[PBE] CoMgF4 (space group Cmmm): volumetric mass density = 3.748 g/cm3, avg. NN distance r_NN = 2.025 Å, a = 6.674 Å, b-axis lattice constant = 6.694 Å, c-axis lattice parameter = 3.159 Å, mean distance d_avg of the 6 nearest atoms from the Mg site = 2.027 Å
[PBE] cinnabar-type CdTe (space group P3121), -1.5% biaxial strain in the (0001) plane: strain component in the direction normal to (0001) = 1.466 %
[PBEsol] YSc2AlN4 (space group C2/m): lowest q = 0 optical phonon frequency ν_opt (minus sign if imaginary) = -68.21 1/cm
[PBE] ordered Zr0.5Hf0.5O2 (space group P-4m2), on the lattice of ZrTiO4: avg. NN distance r_NN = 2.049 Å, mean distance d_avg of the 4 nearest atoms from the Hf site = 2.044 Å